Task: estimate the r2SCAN+rVV10 result for the reaction N-H* + AlEt3 → N-AlEt2* + C2H6 (first ligand exchange) on β-Si3N4(0001) bearing 6.0 NH2 groups and 6.0 NH groups per nm² (lateral cell area of 1.50 nm²).
Answer: Al-N bond length of the newly formed bond in the product 1.78 Å